Computed values

With rVV10, we obtain for TiBr2I in Cmcm (remark: doubtful) a spin polarisation near the Fermi level of 19.23 %.